Calculated properties

Within DFT-r2SCAN, interstitial C at the coincidence interface of B20 CoSi(001) with TiN(001) (preferred interstitial site, one solute in every 0.77 nm², 4:9 surface cells coincident, 0° twist, TiN lattice strained by -2.4% and -2.4%) (remark: not checked against measurements; an idealized interface, with no sites tried inside the TiN; r2SCAN probably overstates its magnetism; the host has moments that may be an artifact; the interface was relaxed in a higher electronic state) is found to have a segregation energy from an interstitial site in bulk CoSi (negative if bound) of -3.05 eV.